Computed values

| compound | case | method | remark | energy relative to the polar Pca21 film [meV per formula unit] |
|---|---|---|---|---|
| Lu-substituted Pbca Hf0.5Zr0.5O2 (antipolar orthorhombic), Lu/(all cations) = 6.25%, compensating O vacancy site fraction = 1.56% | in-plane cell vectors of the polar phase's (111) plane scaled by +2% biaxial strain, own orientation of lowest energy, one special quasi-random Hf15Zr15Lu2O63 cell | HSE06 on r²SCAN+rVV10 geometries | not checked against measurements | -2.2 |